First-principles data

crystal & space group & case & functional & result \\
\hline
cubic lutetium cadmium oxide (Lu2CdO4) & Fd-3m & - & DFT-r2SCAN & shear modulus μ 56 GPa; modulus of elasticity in tension 147 GPa \\
CsYHgTe3 & Cmcm & temperature: 300, doping: 20 & scattering in proportion to the density of states in r2SCAN with spin-orbit coupling & S (n-type, 10²⁰ cm⁻³, 300 K, τ ∝ 1/DOS) -24 μV/K; thermopower at p = 10²⁰ cm⁻³ and T = 300 K with a scattering rate proportional to the density of states 34 μV/K \\